First-principles data

[r2SCAN] NaCaZr2F11 in Cm: density = 3.23 g/cm^3, energy of cohesion = 5.58 eV/atom
[HSE06] MnF3 in P6/m: calculated minimum vertical gap between the valence and conduction bands = 3.73 eV, density = 2.95 g/cm^3 [measured: MnF3 (triclinic, distorted rhombohedral, P-1): density = 3.66 g/cm³ (powder, X-ray diffraction)]